Simulation summary

Calculations on the aqueous cleavage of the Si-C bond of Si(OH)3-CH2SiH3 (a cluster model of SiC or SiCO) by HF (4 further explicit waters, etchant at 1 mol/L, dissociative path) with ωB97M-V/C-PCM//B3LYP-D4 (remark: this method missed its lab check; the change with temperature is unreliable) yield a log10 of the pseudo-first-order Eyring rate constant per bond in s⁻¹ at 80 °C and 1 mol/L etchant of -12.8.
Calculations on the gas-phase reaction ZnMe(NHEt) → ZnMe(NH2) + C2H4 with PBE0-D3(BJ) yield a modulus of the imaginary harmonic frequency of the transition structure of 1157 cm^-1, a transition-state C-H bond length (bond being broken) of 1.698 Å, a transition-state N-C bond length (bond being broken) of 1.556 Å and a d_TS(N-H), forming bond of 1.156 Å.
Calculations on a Zn atom (bonded to 4 O; 2.83 Å from the defect) at an O vacancy holding one H (charge +1; as H on metal; the missing O was bonded to 1 In and 2 Zn; nearest metals Zn at 1.8 Å, In at 2.0 Å, Zn at 2.8 Å, Zn at 2.9 Å and Zn at 3.0 Å) in amorphous In-Ga-Zn-O (In:Ga:Zn = 1:1:2) with HSE06 on r2SCAN geometries (remark: such values missed their lab check; a learned potential made the glass; the sign means little, as η is near 1) yield a ⁶⁷Zn quadrupole coupling constant (C_Q) of -35.1 MHz.
With rev-vdW-DF2//r2SCAN+rVV10, we obtain for PCl3 adsorbed on bare Ge(100), with buckled dimers (p(2×2)) (1.28 nm² cell) (remark: this method missed its lab check on desorption) an E_ads of the molecule (negative = bound) of -0.72 eV.